{"compound": "NbN", "space_group": "P-6m2", "system": "Pt on N's site", "method": "PBEsol on r2SCAN geometries", "remark": "not checked against measurements", "solution energy of Pt relative to bulk Pt and N₂ [eV]": 9.35}
{"compound": "additional tungsten atom in the amorphous GeSe matrix", "system": "net charge 0, mean of per-cell minimum-energy sites", "method": "DD-PBE0 on r2SCAN geometries", "remark": "not checked against measurements; a learned potential made the glass", "solution energy relative to an isolated W atom [eV]": -6.96}
{"compound": "an extra Sn atom in silicon-rich hydrogenated amorphous silicon nitride (SiN:H) with 13% H", "system": "charge 0, mean over cells' lowest sites", "method": "r2SCAN+rVV10 on r2SCAN geometries", "remark": "not checked against measurements; the glass is a bond-switching model", "solution energy relative to bulk Sn [eV]": 1.31, "solution energy relative to an isolated Sn atom [eV]": -2.08}
{"compound": "tantalum boride TaB₂", "space_group": "P6/mmm", "system": "Nbᵢ center", "method": "r2SCAN meta-GGA", "remark": "not checked against measurements; the ideal crystal is unstable in this method; it pushes an atom of Ta off its site", "solution energy of Nb relative to bulk Nb [eV]": 11.06}
{"compound": "TaN", "space_group": "P-62m", "system": "Zr on Ta's site, the lowest of the inequivalent sites, rich limits set by the pure elements or spontaneous vacancies, ignoring other compounds", "method": "PBEsol on r2SCAN geometries", "remark": "not checked against measurements; may not be converged with the cell's size", "solution energy of Zr under Ta-rich conditions, relative to bulk Zr [eV]": -1.37, "solution energy of Zr under N-rich conditions, relative to bulk Zr [eV]": -4.06}
{"compound": "tantalum nitride Ta₂N", "space_group": "P3̄1m", "system": "Heᵢ center, lowest-energy site, relative to He gas", "method": "RPBE on rescaled r2SCAN geometries", "remark": "not checked against measurements", "energy of solution ΔE_sol (ZPE not included) [eV]": 4.90, "solution energy including r2SCAN zero-point energy [eV]": 5.00}
{"compound": "hafnium carbide HfC", "space_group": "Fm3̄m", "system": "Ag(C) center", "method": "RPBE on r2SCAN geometries", "remark": "not checked against measurements", "solution energy of Ag relative to bulk Ag and diamond [eV]": 5.03}
{"compound": "titanium silicide TiSi₂", "space_group": "Fddd", "system": "Ir(Ti) center", "method": "optB86b-vdW on r2SCAN geometries", "remark": "not checked against measurements", "dissolution energy of Ir with elemental bulk Ir and Ti as reference states [eV]": 0.75}